First-principles data

DFT-PBEsol run on HfO2 in Pca21, (100) surface, 5.2 Å film finished: mean distance to the nearest neighbour = 1.986 Å, distance between the film's outermost nuclei = 4.475 Å, shortest distance between two atoms = 1.980 Å
DFT-r2SCAN run on InAl₅P₂As₄ in Pmm2, no. 25, phosphorus-site silicon (next to 4 Al), 1 in 4 finished: theoretical widest gap near the Fermi level = 1.262 eV, theoretical gap between filled and empty levels = 0.000 eV